Computed values

orthorhombic lanthanum silver silicide (La2AgSi) (space group No. 38) by r2SCAN -> 3p orbital population per Si atom (occupied states) 3.1, occupied Si 3p band centre relative to EF -1.67 eV
tetragonal intermetallic La2NiGa7 (space group No. 109) by r2SCAN -> 5d orbital population per La atom (occupied states) 2.2, occupied La 5d band centre relative to EF -2.63 eV, 4f orbital population per La atom (occupied states) 0.2, occupied La 4f band centre relative to EF -1.66 eV, 3d orbital population per Ni atom (occupied states) 8.9, occupied Ni 3d band centre relative to EF -2.05 eV
trigonal intermetallic AgGa8Al6 (space group No. 147) by r2SCAN -> 3p orbital population per Al atom (occupied states) 1.9, occupied Al 3p band centre relative to EF -4.31 eV
orthorhombic intermetallic Ba3Pd2Ga2 (space group No. 71) by r2SCAN -> 4p orbital population per Ga atom (occupied states) 2.6, occupied Ga 4p band centre relative to EF -1.85 eV
tetragonal intermetallic Rh5CuGa4 (space group No. 123) by r2SCAN -> 4d orbital population per Rh atom (occupied states) 8.4, occupied Rh 4d band centre relative to EF -2.81 eV, 3d orbital population per Cu atom (occupied states) 9.7, occupied Cu 3d band centre relative to EF -2.23 eV, 4s orbital population per Ga atom (occupied states) 1.0, occupied Ga 4s band centre relative to EF -7.97 eV
Ta6NbRu3 (space group P21/m) by r2SCAN -> 5d orbital population per Ta atom (occupied states) 3.9, occupied Ta 5d band centre relative to EF -2.65 eV, 4d orbital population per Nb atom (occupied states) 4.4, occupied Nb 4d band centre relative to EF -2.11 eV, 4d orbital population per Ru atom (occupied states) 7.3, occupied Ru 4d band centre relative to EF -3.33 eV
hexagonal intermetallic CaCo3Ga2 (space group No. 191) by r2SCAN -> 3d orbital population per Co atom (occupied states) 7.8, occupied Co 3d band centre relative to EF -2.42 eV, 4s orbital population per Ga atom (occupied states) 1.3, occupied Ga 4s band centre relative to EF -7.01 eV, 4p orbital population per Ga atom (occupied states) 2.7, occupied Ga 4p band centre relative to EF -3.36 eV
tetragonal yttrium nickel zinc silicide (Y2Ni3ZnSi4) (space group No. 115) by r2SCAN -> 4d orbital population per Y atom (occupied states) 2.3, occupied Y 4d band centre relative to EF -2.95 eV, 3d orbital population per Ni atom (occupied states) 8.9, occupied Ni 3d band centre relative to EF -2.45 eV, 3d orbital population per Zn atom (occupied states) 9.9, occupied Zn 3d band centre relative to EF -7.84 eV
tetragonal intermetallic Ga6AlSn (space group No. 123) by r2SCAN -> 5s orbital population per Sn atom (occupied states) 1.4, occupied Sn 5s band centre relative to EF -6.62 eV, 5p orbital population per Sn atom (occupied states) 2.2, occupied Sn 5p band centre relative to EF -3.78 eV
hexagonal Ca2Si (dicalcium silicide) (space group No. 194) by r2SCAN -> 3p orbital population per Si atom (occupied states) 4.4, occupied Si 3p band centre relative to EF -1.83 eV
La2PtSi (space group Amm2) by r2SCAN -> 5d orbital population per La atom (occupied states) 2.1, occupied La 5d band centre relative to EF -2.21 eV, 4f orbital population per La atom (occupied states) 0.2, occupied La 4f band centre relative to EF -1.73 eV, 5d orbital population per Pt atom (occupied states) 8.9, occupied Pt 5d band centre relative to EF -3.50 eV
tetragonal BiBa4SbO (space group No. 107) by r2SCAN+rVV10 -> 5s orbital population per Sb atom (occupied states) 1.8, normalized first moment of the occupied Sb 5s projected density of states about the VBM -7.86 eV, 5p orbital population per Sb atom (occupied states) 4.9, normalized first moment of the occupied Sb 5p projected density of states about the VBM -1.05 eV, 2p orbital population per O atom (occupied states) 5.3, normalized first moment of the occupied O 2p projected density of states about the VBM -2.91 eV
monoclinic Tm5B2O6F9 (space group No. 15) by r2SCAN -> 2p orbital population per F atom (occupied states) 5.6, normalized first moment of the occupied F 2p projected density of states about the VBM -3.08 eV
orthorhombic intermetallic Fe3Ni4Pd (space group No. 51) by r2SCAN -> 3d orbital population per Fe atom (occupied states) 6.6, occupied Fe 3d band centre relative to EF -3.17 eV, 3d orbital population per Ni atom (occupied states) 8.8, occupied Ni 3d band centre relative to EF -2.20 eV, 4d orbital population per Pd atom (occupied states) 9.3, occupied Pd 4d band centre relative to EF -3.93 eV
triclinic strontium lanthanum titanium oxide (SrLa3Ti4O12) (space group No. 1) by r2SCAN+U -> 2p orbital population per O atom (occupied states) 4.9, normalized first moment of the occupied O 2p projected density of states about the VBM -4.84 eV
triclinic manganese iron titanium oxide (MnFeTi2O6) (space group No. 1) by r2SCAN+U -> 2p orbital population per O atom (occupied states) 5.0, normalized first moment of the occupied O 2p projected density of states about the VBM -4.03 eV
orthorhombic barium iridium germanide (BaIrGe2) (space group No. 63) by r2SCAN -> 4p orbital population per Ge atom (occupied states) 3.0, occupied Ge 4p band centre relative to EF -2.87 eV
monoclinic C12H15NO2 (space group No. 4) by r2SCAN+rVV10 -> 2p orbital population per C atom (occupied states) 2.8, normalized first moment of the occupied C 2p projected density of states about the VBM -4.50 eV, 1s orbital population per H atom (occupied states) 0.7, normalized first moment of the occupied H 1s projected density of states about the VBM -4.94 eV, 2p orbital population per O atom (occupied states) 4.5, normalized first moment of the occupied O 2p projected density of states about the VBM -3.84 eV
monoclinic C17H17ClIN3O (space group No. 9) by r2SCAN+rVV10 -> 2p orbital population per N atom (occupied states) 2.5, normalized first moment of the occupied N 2p projected density of states about the VBM -5.94 eV, 5p orbital population per I atom (occupied states) 5.8, normalized first moment of the occupied I 5p projected density of states about the VBM -0.10 eV, 3p orbital population per Cl atom (occupied states) 5.1, normalized first moment of the occupied Cl 3p projected density of states about the VBM -3.43 eV
LiCaMnF6 (space group C2/c) by r2SCAN+U -> 3d orbital population per Mn atom (occupied states) 4.7, normalized first moment of the occupied Mn 3d projected density of states about the VBM -3.90 eV, 2p orbital population per F atom (occupied states) 5.7, normalized first moment of the occupied F 2p projected density of states about the VBM -3.80 eV
La2CuSnO6 (space group P21/m) by r2SCAN+U -> 5s orbital population per Sn atom (occupied states) 0.6, normalized first moment of the occupied Sn 5s projected density of states about the VBM -6.67 eV, 5p orbital population per Sn atom (occupied states) 0.9, normalized first moment of the occupied Sn 5p projected density of states about the VBM -4.04 eV, 2p orbital population per O atom (occupied states) 4.9, normalized first moment of the occupied O 2p projected density of states about the VBM -2.31 eV
GdPdP (space group P63/mmc) by r2SCAN -> 3p orbital population per P atom (occupied states) 3.9, occupied P 3p band centre relative to EF -3.73 eV
orthorhombic intermetallic Mg6PdIn5 (space group No. 65) by r2SCAN -> 4d orbital population per Pd atom (occupied states) 9.5, occupied Pd 4d band centre relative to EF -3.06 eV, 5s orbital population per In atom (occupied states) 1.5, occupied In 5s band centre relative to EF -5.52 eV, 5p orbital population per In atom (occupied states) 2.9, occupied In 5p band centre relative to EF -2.94 eV
monoclinic PtSiP (space group No. 4) by r2SCAN -> 5d orbital population per Pt atom (occupied states) 8.7, normalized first moment of the occupied Pt 5d projected density of states about the VBM -4.85 eV, 3p orbital population per Si atom (occupied states) 2.6, normalized first moment of the occupied Si 3p projected density of states about the VBM -4.07 eV, 3p orbital population per P atom (occupied states) 3.5, normalized first moment of the occupied P 3p projected density of states about the VBM -4.20 eV